Computed values

Hf6C5 (C2/m)
functional: PET-OMAD-S (machine-learned potential)
lowest q = 0 optical phonon frequency ν_opt (minus sign if imaginary): 134.3 1/cm

RuFe2 (Fmmm, #69)
functional: PET-OMat-S (machine-learned potential)
lowest q = 0 optical phonon frequency ν_opt (minus sign if imaginary): 74.92 1/cm